Task: estimate the PBEsol result for Hf randomly substituted for Al in Al2Cu (space group I4/mcm, No. 140) (concentration 4% on the aluminum sublattice, 2.9 per 100 sites overall) (remark: many defects may have changed form on relaxing).
Answer: d_min(Hf–Hf) 3.52 Å, minimum Hf–Cu nearest-neighbor distance 2.64 Å, minimum Hf–Al nearest-neighbor distance 2.73 Å, d_min(Cu–Cu) 2.37 Å, minimum Cu–Al nearest-neighbor distance 2.45 Å and d_min(Al–Al) 2.62 Å